ZnInGaSe$_3$Te in No. 1 by r2SCAN => mass per unit volume 5.249 g/cm³, mean nearest-neighbour (NN) spacing 2.488 Å, lattice parameter along the a axis 5.869 Å, b-axis lattice constant 5.874 Å, unit cell dimension c 6.905 Å, mean bond length between the In site and its 4 nearest neighbours 2.658 Å
LuScIn$_4$S$_8$ in No. 12 by r2SCAN+SOC => DOS within ~0.4 eV of E$_F$ 0.380 states/eV per atom